Computed values

clean Mo(110), reaction MoCp2H2 → MoH(C5H5)2* + H* (MoCp2H2 = bis(cyclopentadienyl)dihydridomolybdenum) at a full inhibitor layer of aniline (bound by aniline → C6H6N* + ½ H2; 2.6 per nm²), less one molecule per cell,, 1.54 nm² periodic slab model by r²SCAN+rVV10 -> shorter of the two reacting Mo-H distances at the TS 1.89 Å, larger reactive Mo-H separation at the transition state 2.29 Å, Mo–Mo distance at the reaction center in the transition-state structure 2.74 Å